{"compound": "InGa3Sb2", "space_group": "P-3m1, no. 164", "method": "HSE06", "density of states within about 0.4 eV of the Fermi level [states/eV per atom]": 0.358, "highest zone-centre vibration of the computed cell [cm⁻¹]": 124.7}
{"compound": "NiTaO4", "space_group": "F222", "system": "on the lattice of FeTaO4", "method": "PBEsol", "density of states within about 0.4 eV of the Fermi level [states/eV per atom]": 0.420, "highest zone-centre vibration of the computed cell [cm⁻¹]": 872.9, "largest spin moment on one atom [μB]": 0.787}
{"compound": "Au4MnCu", "space_group": "P2/m, no. 10", "method": "PBEsol", "density of states within about 0.4 eV of the Fermi level [states/eV per atom]": 0.399, "spin polarisation near the Fermi level [%]": -25.82, "highest zone-centre vibration of the computed cell [cm⁻¹]": 224.8, "largest spin moment on one atom [μB]": 3.935}
{"compound": "cubic ZrO", "method": "TM", "density of states within about 0.4 eV of the Fermi level [states/eV per atom]": 0.484}
{"compound": "WReSe3Te", "space_group": "P3m1", "method": "rVV10", "density of states within about 0.4 eV of the Fermi level [states/eV per atom]": 0.507, "spin polarisation near the Fermi level [%]": 7.19, "largest spin moment on one atom [μB]": 0.447}
{"compound": "ZrTa2GaC2", "space_group": "P63mc, no. 186", "method": "PBEsol", "density of states within about 0.4 eV of the Fermi level [states/eV per atom]": 0.304, "shear modulus (Hill average) [GPa]": 134.5, "Young's modulus (Hill average) [GPa]": 331.0, "elastic constant C11 [GPa]": 387.4, "elastic constant C12 [GPa]": 97.32, "elastic constant C13 [GPa]": 139.5}
{"compound": "Ca3Be2Cu2As4", "space_group": "P-3m1, no. 164", "method": "SCAN", "density of states within about 0.4 eV of the Fermi level [states/eV per atom]": 0.122}
{"compound": "CoNiCuIn", "space_group": "Pmmm, no. 47", "method": "HSE06", "density of states within about 0.4 eV of the Fermi level [states/eV per atom]": 0.325, "spin polarisation near the Fermi level [%]": -0.73, "highest zone-centre vibration of the computed cell [cm⁻¹]": 239.8, "largest spin moment on one atom [μB]": 2.005}
{"compound": "Y8Si5C", "space_group": "I-4, no. 82", "method": "WC", "density of states within about 0.4 eV of the Fermi level [states/eV per atom]": 0.423}
{"compound": "Sr5CaAg4Zn2", "space_group": "C2/m, no. 12", "method": "PBEsol", "density of states within about 0.4 eV of the Fermi level [states/eV per atom]": 0.738, "shear modulus (Hill average) [GPa]": 16.09, "Young's modulus (Hill average) [GPa]": 41.47, "highest zone-centre vibration of the computed cell [cm⁻¹]": 160.0, "energy of mixing from Ca3Ag2Zn and Sr3Ag2Zn in the Cmmm structure [meV/atom]": 7.394, "Poisson's ratio (Hill average)": 0.289}
{"compound": "WRh3", "space_group": "P63/mmc, no. 194", "method": "TM", "density of states within about 0.4 eV of the Fermi level [states/eV per atom]": 0.711}
{"compound": "LaScSb", "space_group": "P4/nmm, no. 129", "method": "WC", "density of states within about 0.4 eV of the Fermi level [states/eV per atom]": 1.304}
{"compound": "Sn3WS6Se2", "space_group": "P3m1, no. 156", "method": "LDA", "density of states within about 0.4 eV of the Fermi level [states/eV per atom]": 0.184}
{"compound": "Mg5CdZn4Sn2", "space_group": "I4/mmm, no. 139", "system": "+2.4% biaxial strain in the (001) plane", "method": "r2SCAN+D3(BJ)", "density of states within about 0.4 eV of the Fermi level [states/eV per atom]": 0.329, "energy relative to the unstrained cell [meV/atom]": 4.853, "mean in-plane stress, positive in tension [GPa]": 1.943}
{"compound": "Mg4ZnCd3Hg4", "space_group": "P-43m, no. 215", "method": "r2SCAN", "density of states within about 0.4 eV of the Fermi level [states/eV per atom]": 0.365}
{"compound": "AgNi2Si", "space_group": "I4/mcm, no. 140", "method": "PBEsol", "density of states within about 0.4 eV of the Fermi level [states/eV per atom]": 0.505}